Calculated properties

1. Te2Se, sheet, two layers, turned 180°, Te over Se: r2SCAN+rVV10 (remark: doubtful) electron affinity 5.4 eV
2. InGaSSe$_{2}$, two-dimensional crystal: r2SCAN+D3(BJ) (remark: doubtful) electron affinity 4.0 eV
3. Sb$_{2}$SSe$_{2}$, two-dimensional crystal, 2L, θ = 180°, Se atop S: rev-vdW-DF2 electron affinity 5.1 eV
4. ordered In$_{0.5}$Ga$_{0.5}$Se, two-dimensional crystal, bilayer, one layer rotated by 180°, Se directly above Se: SCAN (remark: doubtful) electron affinity 4.1 eV
5. BSe, sheet, two layers, turned 180°, Se over Se: r2SCAN+rVV10 electron affinity 3.0 eV
6. nickel dioxide, two-dimensional crystal, bilayer, one layer rotated by 180°, O directly above O: r2SCAN+D3(BJ) electron affinity 7.0 eV
7. Ca$_{2}$In$_{2}$S$_{5}$, two-dimensional crystal, bilayer, parallel stacking, S over In: r2SCAN+rVV10 electron affinity 4.7 eV
8. LaFI$_{2}$, two-dimensional crystal, 2L, θ = 180°, I atop La: r2SCAN+D3(BJ) electron affinity 3.7 eV
9. CaMgSbI, sheet, two layers, parallel, I over Sb: rVV10 electron affinity 3.8 eV
10. ordered Ga$_{0.5}$Al$_{0.5}$Se$_{0.5}$S$_{0.5}$, two-dimensional crystal, bilayer, parallel stacking, Se over S: HSE06+D3 (remark: doubtful) electron affinity 3.2 eV
11. germanium phosphide, two-dimensional crystal, bilayer, 0° twist, P atop P: DFT-LDA electron affinity 4.9 eV
12. Mg2Ga2S5, sheet, two layers, parallel, S over Ga: rVV10 electron affinity 4.6 eV
13. gallium selenide, two-dimensional crystal, bilayer, one layer rotated by 180°, Se directly above Se: HSEsol electron affinity 3.8 eV
14. PbAt$_{2}$, two-dimensional crystal, bilayer, parallel stacking, At above subsurface At: HSE12 electron affinity 3.7 eV
15. Po$_{2}$Bi$_{2}$S, two-dimensional crystal, bilayer, one layer rotated by 180°, Po directly above Po: r2SCAN+D3(BJ) electron affinity 4.3 eV
16. Po3Bi2, sheet, two layers, parallel, Po over Po: r2SCAN+D3(BJ) electron affinity 4.4 eV
17. SnAt$_{2}$, two-dimensional crystal, bilayer, parallel stacking, At over Sn: LDA+SOC electron affinity 4.2 eV
18. CaTlSCl, two-dimensional crystal: r2SCAN+rVV10 (remark: doubtful) electron affinity 4.0 eV
19. Sb2S2Te, sheet, two layers, parallel, S over Sb: GGA-PBEsol electron affinity 4.8 eV
20. ZrSeHI, two-dimensional crystal, 2L, θ = 180°, Se atop I: r²SCAN (remark: doubtful) electron affinity 2.6 eV
21. LuOBr, sheet: HISS+SOC electron affinity 2.8 eV